Computed values

Si4GeC3 in P-43m, N_C defect, site fraction 1/12 by PBEsol+D3(BJ) -> mean density of states in a window of roughly ±0.4 eV centred on E_F 0.069 states/eV per atom
Pt3S2Se4 in P-3m1, Rh_Pt defect (next to 6 Se), site fraction 1/12 by r2SCAN+D3(BJ)-ATM -> mean density of states in a window of roughly ±0.4 eV centred on E_F 0.158 states/eV per atom
Ag2Sb2Te3Se in I4/mmm by r2SCAN -> mean density of states in a window of roughly ±0.4 eV centred on E_F 0.381 states/eV per atom
HfSeTe, nanosheet by PBEsol -> mean density of states in a window of roughly ±0.4 eV centred on E_F 0.223 states/eV per atom